Computed values

compound	space group	theory	remark	formation energy from the elements [eV/atom]
GePdNi2Si2	P4mm	SCAN	-	-0.29
Bi2GeSnTe5	R3m	rVV10	-	-0.19
LiFeSeS	I212121	r2SCAN	not the ground state; doubtful	-0.52
As2Cu2PbSr	P-3m1	PBEsol	-	-0.41
AuGaMgY	F-43m	HSE06	-	-0.66
BiLaO6Zr	P312	SevenNet-l3i5 (machine-learned potential)	-	-2.39
Al8NP7	P-4m2	r2SCAN+D4	-	-0.76
C4MoNbW2	Cmm2	r2SCAN	-	-0.23
y-O7Si2Y2	-	LDA	doubtful: it includes the strain energy of another functional's geometry	-3.54
AsBi6La3Sb2	C2/m	r2SCAN	-	-0.62
ordered MnIn0.5Ga0.5	P4/mmm	r2SCAN	-	-0.08
BrCaNSr	R-3m	LDA	-	-1.92